DFT results

## alpha-Al$_{2}$O$_{3}$ (space group No. 167), Ca-vacancy pair (Ca$_{Al}$–V$_{O}$), charge 0, spin 1/2, about C1 symmetry, nucleus: Al with 5 O at 1.83 to 1.96 Å, with the most spin
r2SCAN on HSE06 geometries results
integrated spin magnetization in the atom's Voronoi volume: 0.266 electrons

## MoP (space group P-6m2), free-standing 1.13 nm thick (11-20) film, 7 atomic layers, with 5.6 Cl atoms/nm² adsorbed in an ordered layer on the top face, 300 K, current along [0001]
RPBE on rescaled r2SCAN geometries results
remark: not checked against measurements; functionals differ widely on its moments; the adsorbed atoms are so close that they probably repel and overlap
ballistic conductance per unit width at E − E$_{F}$ = -0.2 eV: 6.34 G₀/nm
ballistic conductance per unit width at E − E$_{F}$ = -0.1 eV: 6.25 G₀/nm
ballistic conductance per unit width at E − E$_{F}$ = +0.1 eV: 6.83 G₀/nm
ballistic conductance per unit width at E − E$_{F}$ = +0.2 eV: 6.47 G₀/nm

## decomposition of Al(Me-amd)Cl2* to AlCl2* + Me-amd* on the Al-terminated (10-11) face of Ni2Al3, Me-amd: N,N'-dimethylacetamidinate
harmonic transition-state theory on RPBE//rev-vdW-DF2 results
remark: the barrier may be far too high, as the path may not begin at the reactant's lowest pose
log₁₀ of the forward rate constant k$_{f}$ (s⁻¹) at 200 °C: 13.0
log₁₀ of the forward rate constant k$_{f}$ (s⁻¹) at 300 °C: 13.1
log₁₀ of the forward rate constant k$_{f}$ (s⁻¹) at 400 °C: 13.1
log₁₀(k_−1/s⁻¹), reverse step, per site with θ = 1 for each reacting adsorbate, T = 300 °C: 5.6
log10 of the probability of reaction per surface impingement from the gas at 300 °C: -2.2

## SiHCl2 adsorbed on Si-terminated CoSi2(111) precovered with 2.7 Me-amd per nm², 1.49 nm² cell, Me-amd: N,N'-dimethylacetamidinate
optB88-vdW//rev-vdW-DF2 results
remark: the same calculation in rev-vdW-DF2 missed its lab check on clean surfaces; the layer has a lower arrangement that the search missed; the clean surface's cell may differ in width
change in adsorption energy relative to the clean surface (positive = weaker binding): -0.33 eV

## acetylacetonate loss Ir(acac)(CO)$_{2}$* → Ir(CO)$_{2}$* + acac* over Ir(211) carrying a preadsorbed H layer of 5.5 per nm², 1.82 nm² cell, acac: acetylacetonate
harmonic transition-state theory on RPBE//rev-vdW-DF2 results
remark: may be too fast, as any rise to the separated fragments isn't counted
log10 of the reactive sticking coefficient at 300 °C, neglecting site blocking by the layer: -2.2

## Ni$_{3}$Al (space group No. 221), L1₂, sheared along [11$\bar{2}$] on (111), normal and other shear stresses relaxed
RPBE results
remark: not checked against measurements; in PBEsol an instability sets in before the peak
critical engineering shear strain at the stress peak: 14 %

## binding of HF to [TeF$_{3}$(OH)] in water to give [TeF$_{4}$(H$_{2}$O)]
ωB97M-V/C-PCM//B3LYP-D4 with no outer waters results
remark: not checked against measurements, and ωB97M-V/SMD's mean absolute error on binding constants is 9.3 log units
log K at 25 °C: 1.5

## Rh(CH$_{2}$CHCH$_{2}$)$_{3}$* dissociation to Rh(CH$_{2}$CHCH$_{2}$)$_{2}$(CH$_{2}$CHCH)* + H* at the (100) surface of rhodium
r2SCAN+rVV10//rev-vdW-DF2 results
remark: the same calculation in rev-vdW-DF2 missed its lab check; it probably has a faster way to split
TS energy vs. gas-phase reactant: -4.70 eV

## gas-phase abstraction Ti(CH3CH(CH3)O)4 + CH3 → Ti(CH3CH(CH3)O)3(CH3C(CH3)O) + CH4
transition-state theory with Eckart tunneling on r2SCAN-D4//ωB97X-D3(BJ) results
remark: not checked against measurements
log₁₀ of the rate coefficient in cm³ molecule⁻¹ s⁻¹ at 100 °C in the high-pressure limit: -14.0
log₁₀ of the rate coefficient in cm³ molecule⁻¹ s⁻¹ at 200 °C in the high-pressure limit: -13.8
log₁₀ of the rate coefficient in cm³ molecule⁻¹ s⁻¹ at 300 °C in the high-pressure limit: -13.5
log₁₀ of the rate coefficient in cm³ molecule⁻¹ s⁻¹ at 400 °C in the high-pressure limit: -13.3

## aqueous-phase deprotonation step [MoO$_{2}$(C$_{3}$H$_{3}$O$_{4}$)$_{2}$(H$_{2}$O)] → [MoO$_{2}$(C$_{3}$H$_{2}$O$_{4}$)(C$_{3}$H$_{3}$O$_{4}$)(H$_{2}$O)]⁻ + H⁺, ligand, in any protonation state: malonate
ωB97M-V/SMD//B3LYP-D4 with no outer waters and a literature proton hydration energy results
remark: this method missed its lab check; the method's mean absolute error on like measurements is 4.1 log units
acidity constant pK_a at 25 °C: -4.3
Δ$_{r}$G° at 25 °C: -24.8 kJ mol⁻¹

## initially bare Al(100), after adsorbing 0.8 S per nm², 1.27 nm² cell
r2SCAN+rVV10 results
remark: this method missed its lab check on level shifts
work function: 4.46 eV
work function change relative to the unmodified surface: 0.04 eV

## Hf_i in amorphous Cu$_{50}$Zr$_{50}$, largest interstitial voids as initial sites, relaxed, arithmetic mean over sites
PBEsol on r2SCAN geometries results
remark: not checked against measurements; a learned potential made the glass; other atoms move most in some hops
solution energy at the saddle point of the lowest-barrier hop, relative to bulk Hf: 1.74 eV